DFT results

Calculations on orthorhombic NiSi(111) grown on orthorhombic SrZnO2(100) with r²SCAN+rVV10 (remark: this method failed a lab check: work of separation) yield an interface separation energy of 1.66 J/m2.
With r²SCAN, we obtain for Ru on ZnTe(110) an interface energy per unit area of 1.62 J/m2.